First-principles data

When the reaction Mo(CO)6 → Mo(CO)5* + CO* at a full inhibitor layer of 2,2,6,6-tetramethyl-3,5-heptanedione (enol) (bound by Hthd → C11H19O2* + ½ H2; 1.3 per nm²) on bare Mo(110) slab (1.54 nm² cell) is calculated with rev-vdW-DF2//r2SCAN+rVV10 (remark: not checked against measurements), the final-state energy with products adsorbed, relative to reactants at infinite separation is -4.00 eV.